* Sr4Br3Cl5 (Pm): HSE06+BSE index of refraction at 589 nm (excitons included) 1.861
* ordered MgAl₀.₅In₁.₅O₄ (R3̄m): HSE06+BSE index of refraction at 589 nm (excitons included) 1.958
* Mg₂Sn₂GeO₈ (C2): HSE06+BSE index of refraction at 589 nm (excitons included) 1.968
* InGaB2N4 (Amm2), +3.6% uniaxial strain along [010]: HSE06+BSE index of refraction at 589 nm (excitons included) 2.529
* SnGe3C4 (Amm2): HSE06+BSE index of refraction at 589 nm (excitons included) 2.912
* SrAlInSnO₆ (R3): HSE06+BSE index of refraction at 589 nm (excitons included) 1.948
* Sr₃LaY₃O₉ (R3): HSE06+BSE index of refraction at 589 nm (excitons included) 2.020
* CsLiZnSe₂ (I4̄m2), on the lattice of CsLiZnS2: HSE06+BSE index of refraction at 589 nm (excitons included) 2.516
* ordered Cd₀.₅Zn₀.₅Al₂O₄ (F4̄3m): HSE06+BSE index of refraction at 589 nm (excitons included) 1.901
* zincblende AlN, +3% biaxial strain in the (001) plane, other dimensions held: HSE06+BSE index of refraction at 589 nm (excitons included) 2.326; vs experimental value: unstrained AlN (P63mc): refractive index 2.1
* ordered Sc₀.₅In₀.₂₅Al₀.₂₅N (R3m), +2.25% biaxial strain in the (0001) plane: HSE06+BSE index of refraction at 589 nm (excitons included) 3.017
* PbCl2-type CaF₂: HSE06+BSE index of refraction at 589 nm (excitons included) 1.606; vs experimental value: CaF2 (Fm-3m): refractive index 1.43 (mean index)
* GaAlO₃ (R3m), at 1.5 GPa: HSE06+BSE index of refraction at 589 nm (excitons included) 1.920
* Be3ZnO4 (I-42m): HSE06+BSE index of refraction at 589 nm (excitons included) 1.810
* CaZn₃S₄ (Amm2): HSE06+BSE index of refraction at 589 nm (excitons included) 2.589
* zincblende BeS (F4̄3m), -1% biaxial strain in the (111) plane: HSE06+BSE index of refraction at 589 nm (excitons included) 2.501
* β-SrAl₂O₄ (P6₃22): HSE06+BSE index of refraction at 589 nm (excitons included) 1.765; vs experimental value: SrAl2O4 (P21): refractive index 1.663 (at 589 nm, greatest principal value)
* SrSc₂O₄ (Ama2), -0.5% biaxial strain in the (010) plane: HSE06+BSE index of refraction at 589 nm (excitons included) 1.954
* BaSrZnB₂O₆ (Cm): HSE06+BSE index of refraction at 589 nm (excitons included) 1.917
* K2NiF4-type Ca₂SiO₄, +0.8% uniaxial strain along [110]: HSE06+BSE index of refraction at 589 nm (excitons included) 1.964; vs experimental value: unstrained Ca2SiO4 (larnite): refractive index 1.715 (at 589 nm, single tabulated value)
* ZnHfO₃ (R3̄): HSE06+BSE index of refraction at 589 nm (excitons included) 2.164
* BeMgSe₂ (P4̄m2): HSE06+BSE index of refraction at 589 nm (excitons included) 2.494
* InGaO₃ (R3c), +1.5% biaxial strain in the (0001) plane, other dimensions held: HSE06+BSE index of refraction at 589 nm (excitons included) 2.154
* MgBe2ZnS4 (P-42m): G0W0+BSE index of refraction at 589 nm (excitons included) 2.339